At the SevenNet-0+D3(BJ) (machine-learned potential) level, UBi2O6 in P-3m1 (biaxially strained by +1% in the (0001) plane) shows an energy relative to the unstrained cell of 1.977 meV/atom and a mean in-plane stress, positive in tension of 2.249 GPa.
According to r2SCAN-L, Cd4Pd2GaAl in P-6m2 (biaxially strained by +2.4% in the (0001) plane) (remark: doubtful) has an energy relative to the unstrained cell of 11.77 meV/atom.